Crystal, Symmetry, System, Functional, Remark, Electron effective mass m* [m₀], experiment
O3SnZn, R3c, under biaxial strain of +2% in the (0001) plane, PBE+D3(BJ), -, 0.17, -
α-Al2O3, -, -, GLLB-SC, -, 0.42, -
HSi, P-3m1, under biaxial strain of -3% in the (0001) plane, rev-vdW-DF2, -, 0.30, -
MoSSe3W, Pmn21, under biaxial strain of -0.5% in the (010) plane, PBE+D3(BJ), doubtful, 0.49, -
NbO5Ta, P2/m, 20 GPa, DFT (r2SCAN), -, 1.03, -
GeO6Si2, C222, uniaxially strained by +2% along [100], DFT-PBEsol, -, 0.53, -
Al2ZrO5, Cmcm, +2% biaxial strain in the (001) plane, DFT (r2SCAN), -, 1.47, -
BGa2InN4, Pm, -, DFT (r2SCAN), -, 0.20, -
CaClF, P4/nmm, -, r2SCAN+D3(BJ), -, 0.64, -
monoclinic HfO2, -, under biaxial strain of +1.2% in the (001) plane, DFT (r2SCAN), -, 1.41, -
Cd2Mg6S5Se3, P3m1, -, DFT-PBEsol, -, 0.21, -
Ca4O6Pd, R-3c, -, DFT (r2SCAN), -, 1.72, -
O3Sc2, Pbcn, -, DFT (r2SCAN), -, 1.42, -
B2NP, P-6m2, 4.5 GPa, vdW-DF, -, 0.15, -
K2NbO6Ta, P4mm, uniaxially strained by +1.5% along [100], DFT-PBE, doubtful, 0.42, -
O3SiZn, Cm, uniaxially strained by +1% along [001], DFT-PBEsol, -, 0.31, -
CaHf2O7Sr2, I4mm, -, DFT-PBE, -, 0.52, -
In3GaP4, R3m, -, PBEsol+D3(BJ), -, 0.09, -
SiO2, I4/mcm, -, PBE+D3(BJ), -, 0.47, "SiO2 (amorphous): electron mass = 0.5 m_e (film, tunnelling effective mass, thermally grown thin oxide, Fowler-Nordheim tunnelling)"
GeOP2Si, P21, -, DFT-PBEsol, -, 0.35, -
AlGaO3, R3c, "+3.6% (0001) biaxial strain, out-of-plane dimension fixed", DFT (r2SCAN), -, 0.32, -
NaBiSSe, I41md, -, DFT-PBE, -, 0.12, -
F2HP, P212121, under biaxial strain of +1% in the (001) plane, rev-vdW-DF2, doubtful, 1.02, -
wurtzite BP, -, under biaxial strain of -0.5% in the (0001) plane, GFN1-xTB (tight binding), -, 0.54, "unstrained BP (zincblende, F-43m): electron mass = 0.67 m_e (300 K)"
Bi2O6PbZr, R32, -, DFT-PBE, -, 2.82, -
MoO9W2, Cmmm, +2.25% [010]/[100] shear strain, DFT-PBEsol, doubtful: the gap is so narrow that the bands may be inverted, 0.22, -
Mg2CdZn5Se8, R3m, "-3% biaxial strain in the (0001) plane, other dimensions held", DFT-PBE, -, 0.11, -
AlCu2O4Sc, P-3m1, -, DFT (LDA), -, 0.61, -
BaO6SrTi2, I4mm, +5.4% [100]/[001] shear strain, DFT-PBEsol, "doubtful: the cells may differ in a second way, such as a distortion that only some of them made, so their differences needn't come from the stated change", 0.68, -
GaO6Sr2Ta, I4/m, under biaxial strain of +0.5% in the (001) plane, DFT-PBE, -, 1.39, -
cubic perovskite KNbO3, -, -, DFT-PBE, doubtful, 0.39, -
Mo2S7TeW2, P3m1, -, rev-vdW-DF2, doubtful: the gap is so narrow that the bands may be inverted, 0.68, -